{"formula": "α-cristobalite SiO2(101) with 4.9 single silanols per nm²", "case": "band of the scissor of SiH2 bonded to N and O (one mode per cell) at the reacting site after the step O-SiMe3* + SiH2(NEt2)2 → O-SiH2(NEt2)* + SiMe3(NEt2) (earlier: SiMe3(NMe2) binds at O-H and loses NMe2 as HNMe2), 1.6 nm² cell", "xc": "r2SCAN+rVV10", "remark": "not checked against measurements; the product may have lower forms", "IR intensity per cell with the field normal to the surface [km/mol]": 22}
{"formula": "2×1-reconstructed (100) face of silicon with each row consisting of identically oriented OH–Si–Si–H dimers", "case": "band of the bend of OH bonded to Si (mixed with the Si-O stretch of OH bonded to Si; motion of the slab's own bonds; one mode per cell) at the reacting site after the step O-H* + HfCl4 → O-HfCl3* + HCl, A_cell = 1.2 nm²", "xc": "PBEsol", "remark": "not checked against measurements; the product may have lower forms; rough, from few k-points", "in-plane IR intensity per cell (x + y) [km/mol]": 73}
{"formula": "hydroxylated α-Al2O3(0001) surface with 15.3 bridging OH groups per nm²", "case": "band of the bend of OH bonded to two Al (the 3rd highest in wavenumber of 3 such; 4 modes per cell) at the reacting site after the step O-H* + O-MoF5* → (O)2MoF4* + HF (earlier: MoF6 binds at O-H and loses F as HF), A_cell = 1.4 nm²", "xc": "rev-vdW-DF2", "remark": "not checked against measurements; the product may have lower forms", "IR intensity per cell with the field normal to the surface [km/mol]": 110}
{"formula": "amorphous InGaZnO4 with 6.9 OH per nm²", "case": "band of the symmetric C-H stretch of CH3 bonded to C (2 modes per cell) at the reacting site before the step O-AlMe(OiPr)* + H2O → O-Al(OH)(OiPr)* + CH4 (earlier: AlMe2(OiPr) monomer binds at O-H and loses Me as CH4), 1.2 nm² cell", "xc": "PBEsol", "remark": "not checked against measurements; one small patch, and a learned potential made the glass; rough, from few k-points", "in-plane IR intensity per cell (x + y) [km/mol]": 17}
{"formula": "bare Mo(110)", "case": "band of the C-H stretch of CH2 bonded to two Mo and O (the higher in wavenumber of 2 such; one mode per cell) at the reacting site after the step OMe* → H2C=O* + H* (earlier: OMe is adsorbed alone), 1.1 nm² cell", "xc": "rev-vdW-DF2", "remark": "not checked against measurements; the product may have lower forms", "IR intensity per cell with the field normal to the surface [km/mol]": 0.0}
{"formula": "hydroxylated m-HfO2(-111) with 2.3 terminal and 2.3 bridging OH groups per nm²", "case": "band of the umbrella of CH3 bonded to C (mixed with the bend of CH bonded to two C and Ru; C-C stretch of CH bonded to two C and Ru; one mode per cell) at the reacting site after the step O-H* + Ru(EtCp)(dmpd) → O-Ru(EtCp)* + Hdmpd (dmpd = 2,4-dimethylpentadienyl), A_cell = 1.3 nm²", "xc": "rev-vdW-DF2", "remark": "not checked against measurements; the product may have lower forms", "IR intensity per cell with the field normal to the surface [km/mol]": 0.5}
{"formula": "clean Ru(0001)", "case": "band of the symmetric Ru-N stretch of N bonded to two C and two Ru (mixed with the motion of the slab's own bonds; one mode per cell) at the reacting site before the step NMe2* → MeN=CH2* + H* (earlier: NMe2 is adsorbed alone), A_cell = 1.0 nm²", "xc": "r2SCAN+rVV10", "remark": "not checked against measurements", "IR intensity per cell with the field normal to the surface [km/mol]": 1.5}